DFT-r2SCAN run on Ni3S [C2/m] finished: C46 = 21.0 GPa